Computed values

compound & space group & case & theory & remark & result \\
\hline
MgHg3Zn2S6 & Cm & Se replacing S (Se_{S}) (next to 2 Hg and 2 Zn), site fraction 1/18 & DFT-r2SCAN & - & theoretical widest gap near the Fermi level 1.069 eV; theoretical gap between filled and empty levels 1.069 eV \\
Y4SbAsSe2 & P2/m & neutral native Y interstitial (Y_{i}), 32-atom supercell, referenced to the pure elements & r2SCAN+SOC & doubtful: it includes the strain energy of another functional's geometry & defect formation energy 4.60 eV \\
Sr8BiSb5 & I-4 & neutral Sb vacancy (site 2 of 2), 28-atom cell & DFT-r2SCAN & - & mean outward shift of the defect site's first shell of neighbours 0.231 Å; largest shift of a host atom 0.318 Å \\
SrMgGe3 & Cmcm & (001)-oriented surface, 6.1-Å-thick slab & DFT-PBEsol & - & mean distance to the nearest neighbour 2.775 Å; distance between the film's outermost nuclei 4.543 Å; shortest distance between two atoms 2.496 Å \\
CuIrCl6 & C2/m & neutral Ir vacancy, 32-atom cell, from the pure elements & BEEF-vdW & doubtful: it includes the strain energy of another functional's geometry & defect formation energy 3.80 eV \\
PtNi3 & R-3m & (10-10)-oriented surface, 5.3-Å-thick slab & HISS & - & density of states within about 0.2 eV of the Fermi level 0.233 states/eV per atom; spin polarisation near the Fermi level -7.62 %; largest spin moment on one atom 1.013 μB \\
ordered ZnS0.875Se0.125 & P-4m2 & - & evGW0@r2SCAN & - & theoretical widest gap near the Fermi level 3.415 eV; theoretical gap between filled and empty levels 3.415 eV \\
InBiO2 & R-3m & (10-10) surface, 8.7 Å film & r2SCAN+D3(BJ)-ATM & - & density of states within about 0.2 eV of the Fermi level 0.185 states/eV per atom \\